With LDA+U, we obtain for a sheet of TaMoO4 (biaxial strain ε∥ = +1.5%) an E_vac − EF of 7.64 eV.
Calculations on a sheet of HfZrSn2Se8 (+1.2% uniaxial strain along the shortest lattice vector) with GGA-PBEsol yield an E_vac − EF of 5.88 eV.
With GGA-PBE, we obtain for a sheet of NbSn3S8 an E_vac − EF of 5.89 eV.
Calculations on a sheet of HfSeTe (cell parameters taken from MoSeTe) with r2SCAN meta-GGA yield an E_vac − EF of 4.47 eV.
With GGA-PBEsol, we obtain for a sheet of Hf2TaS2Se4 (-0.75% biaxial strain in its plane) an E_vac − EF of 5.05 eV.
With GGA-PBEsol, we obtain for a sheet of NbS2 an E_vac − EF of 6.11 eV.
Calculations on a sheet of SnWS3Se with GGA-PBEsol (remark: doubtful) yield an E_vac − EF of 5.50 eV.
With vdW-DF-cx, we obtain for a sheet of GeSb2S4 (biaxial strain ε∥ = +1%) (remark: doubtful) an E_vac − EF of 6.03 eV.